First-principles data

Calculations on Al4Ni15V (P4/mmm, #123) with r2SCAN meta-GGA yield an average QTAIM charge of V of 1.17 e, an average QTAIM charge of Ni of -0.62 e and an average QTAIM charge of Al of 2.04 e.
With r2SCAN meta-GGA, we obtain for HfYAs2 (R-3m, #166) a shortest Hf–As bond length of 2.73 angstrom and a shortest Y–As bond length of 2.86 angstrom.
With r2SCAN meta-GGA, we obtain for SnPdTb (Pnma, #62) a DOS at the Fermi level (SOC included) of 0.45 per eV per atom.
Calculations on In4AuSr5 (P4/mmm, #123) with r2SCAN meta-GGA yield a worst-axis resistivity scaling figure of merit ρ_0 × λ of 20.5 ×10⁻¹⁶ Ω m².